Computed values

a 4-atom Fe cluster on bare wurtzite ZnO(10-10), lowest form found, unreacted with the surface
functional: rev-vdW-DF2
remark: the same calculation in r2SCAN+rVV10 missed its lab check; the flat form isn't level
energy gain per atom on clustering of isolated adatoms (positive if clustering is favourable): 0.92 eV
formation energy per atom with respect to bulk metal: 1.69 eV
per-atom atomisation energy of the adsorbed cluster into gas-phase atoms, leaving the clean slab: 3.34 eV

m-WO3(001)-supported Ir_6 cluster (bare support), lowest-lying isomer found, unreacted with the support
functional: DFT (PBEsol)
remark: the same calculation in r2SCAN+rVV10 missed its lab check; an atom lies within the surface
energy gain per atom on clustering of isolated adatoms (positive if clustering is favourable): 1.30 eV
ΔE for detaching one adatom to infinite separation on the surface: 1.51 eV

W_2/hydroxylated α-Al2O3(0001) with 15.3 μ-OH per nm², lowest-lying isomer found, unreacted with the support
functional: r2SCAN+rVV10
remark: this method missed its lab check; may include a change of the surface itself; the intact adatom is only metastable; rests on an intact structure that is metastable against reacting with the surface
energy gain per atom on clustering of isolated adatoms (positive if clustering is favourable): 1.85 eV
ΔE for detaching one adatom to infinite separation on the surface: 3.70 eV

Mn2 cluster adsorbed on monolayer MoSe2, lowest-lying isomer found, unreacted with the support
functional: r2SCAN+rVV10
remark: this method missed its lab check; rests on an intact structure that is metastable against reacting with the surface
energy gain per atom on clustering of isolated adatoms (positive if clustering is favourable): 0.31 eV
ΔE for detaching one adatom to infinite separation on the surface: 0.61 eV
per-atom atomisation energy of the adsorbed cluster into gas-phase atoms, leaving the clean slab: 1.19 eV